Calculated properties

When CaBa3Te4 in Cmmm is calculated with r2SCAN+rVV10, the field gradient Vzz (Ca) is 0.22 ×10²¹ V/m², the field gradient's asymmetry (Ca) is 0.22, the quadrupole coupling size (Ca) is 0.221 MHz and the highest NQR line (Ca) is 0.047 MHz.
We ran r2SCAN meta-GGA on AgNbSe2 in P63/mmc and found that its field gradient Vzz (Se) is 8.37 ×10²¹ V/m² and its field gradient's asymmetry (Se) is 0.00.
We ran r2SCAN meta-GGA on Y5Ge2Sb in I4/mcm and found that its field gradient Vzz (Ge) is -3.44 ×10²¹ V/m², its field gradient's asymmetry (Ge) is 0.73, its quadrupole coupling size (Ge) is 16.3 MHz, its highest NQR line (Ge) is 2.60 MHz, its field gradient Vzz (Sb) is 1.50 ×10²¹ V/m² and its field gradient's asymmetry (Sb) is 0.00.
We ran r2SCAN+U on CrBiO3 in P2_1/c and found that its field gradient Vzz (Bi) is -62.9 ×10²¹ V/m², its field gradient's asymmetry (Bi) is 0.30, its quadrupole coupling size (Bi) is 642 MHz, its highest NQR line (Bi) is 106 MHz, its field gradient Vzz (Cr) is -1.29 ×10²¹ V/m² and its field gradient's asymmetry (Cr) is 0.43.
We ran r2SCAN+U+rVV10 on CsZn2MnI8 in R-3 and found that its field gradient Vzz (Cs) is 1.70 ×10²¹ V/m², its field gradient's asymmetry (Cs) is 0.00, its quadrupole coupling size (Cs) is 0.141 MHz, its highest NQR line (Cs) is 0.030 MHz, its field gradient Vzz (Zn) is -1.38 ×10²¹ V/m² and its field gradient's asymmetry (Zn) is 0.00.
When Zr3TaPd12 in P4/mmm is calculated with r2SCAN meta-GGA, the field gradient Vzz (Ta) is 5.82 ×10²¹ V/m², the field gradient's asymmetry (Ta) is 0.00, the quadrupole coupling size (Ta) is 446 MHz and the highest NQR line (Ta) is 95.7 MHz.
We ran r2SCAN+U on V2CrO6 in P-1 and found that its field gradient Vzz (Cr) is 2.90 ×10²¹ V/m², its field gradient's asymmetry (Cr) is 0.90, its quadrupole coupling size (Cr) is 10.5 MHz and its highest NQR line (Cr) is 5.92 MHz.
When Ni2Er5Te2 in Cmcm is calculated with r2SCAN meta-GGA, the field gradient Vzz (Te) is 4.48 ×10²¹ V/m² and the field gradient's asymmetry (Te) is 0.24.
When Zn6Cu6Mg in Immm is calculated with r2SCAN meta-GGA, the field gradient Vzz (Mg) is -0.09 ×10²¹ V/m², the field gradient's asymmetry (Mg) is 0.64, the quadrupole coupling size (Mg) is 0.418 MHz and the highest NQR line (Mg) is 0.118 MHz.
When CuCsH2 in R-3m is calculated with r2SCAN meta-GGA, the field gradient Vzz (Cs) is 15.3 ×10²¹ V/m², the field gradient's asymmetry (Cs) is 0.45, the quadrupole coupling size (Cs) is 1.27 MHz, the highest NQR line (Cs) is 0.266 MHz, the field gradient Vzz (Cu) is 4.43 ×10²¹ V/m² and the field gradient's asymmetry (Cu) is 0.31.
When Li2ZnAt4 in I-42m is calculated with r2SCAN+rVV10, the field gradient Vzz (Li) is 0.00 ×10²¹ V/m², the field gradient Vzz (Zn) is 0.62 ×10²¹ V/m², the field gradient's asymmetry (Zn) is 0.00, the quadrupole coupling size (Zn) is 1.84 MHz, the highest NQR line (Zn) is 0.553 MHz and the field gradient Vzz (At) is 68.4 ×10²¹ V/m².
We ran r2SCAN meta-GGA on SnNi2Ge in Pbcm and found that its field gradient Vzz (Sn) is 7.43 ×10²¹ V/m², its field gradient's asymmetry (Sn) is 0.90, its field gradient Vzz (Ge) is -8.03 ×10²¹ V/m², its field gradient's asymmetry (Ge) is 0.19, its quadrupole coupling size (Ge) is 38.1 MHz and its highest NQR line (Ge) is 6.33 MHz.
When AlGa5Ru6 in Cmmm is calculated with r2SCAN meta-GGA, the field gradient Vzz (Al) is 0.04 ×10²¹ V/m², the field gradient's asymmetry (Al) is 0.02, the quadrupole coupling size (Al) is 0.146 MHz and the highest NQR line (Al) is 0.044 MHz.
We ran r2SCAN meta-GGA on IrNi3Ca2Ge4 in P-4m2 and found that its field gradient Vzz (Ca) is 0.55 ×10²¹ V/m², its field gradient's asymmetry (Ca) is 0.49, its quadrupole coupling size (Ca) is 0.539 MHz and its highest NQR line (Ca) is 0.113 MHz.
We ran r2SCAN+rVV10 on BiTlRb2 in P2_1/m and found that its field gradient Vzz (Tl) is 68.0 ×10²¹ V/m², its field gradient's asymmetry (Tl) is 0.25, its field gradient Vzz (Bi) is 19.8 ×10²¹ V/m², its field gradient's asymmetry (Bi) is 0.48, its quadrupole coupling size (Bi) is 202 MHz and its highest NQR line (Bi) is 33.1 MHz.
When NbLi6CsO6 in R-3m is calculated with r2SCAN meta-GGA, the field gradient Vzz (O) is 0.50 ×10²¹ V/m², the field gradient's asymmetry (O) is 0.80, the quadrupole coupling size (O) is 0.312 MHz and the highest NQR line (O) is 0.085 MHz.